First-principles data

Y₂Se₃ (space group Pnma) / r²SCAN+rVV10 / ionisation energy of a hydrogen-like donor 22.3 meV / effective donor Bohr radius a_D 18.3 angstrom / effective static dielectric constant seen by a point charge 17.5